Calculated properties

Task: estimate the DD-RSH-CAM result for substitutional calcium on the scandium site (CaSc) (site 2 of 2) in Sc₂InAlN₄ (P4mm) (1 in 8).
Answer: calculated largest eigenvalue gap in the neighborhood of the Fermi level 1.601 eV and calculated energy of the lowest unoccupied state relative to the highest occupied state 0.000 eV